Within PBEsol ΔSCF on r2SCAN+rVV10 geometries, a surface Zn atom (bonded to 4 O; 1.3 Å below the adsorbate-free surface's top heavy atom; Zn-O 1.97 to 2.08 Å; one of 2 alike) beside reacted SiH4 (split into SiH3 (on O) and H (on Zn)) on hydroxylated wurtzite ZnO(0001), with 5.6 bridging OH per nm² (coverage 0.92 per nm²) (remark: its lab check passed, but had no case like this; the slab has an unscreened polarization field; the slab's own field lowers the top's lines by roughly 0.2 eV against the substrate's; other products may be lower) is found to have a core-level Zn 2p3/2 binding-energy shift (relative to the substrate's own line) of 0.54 eV.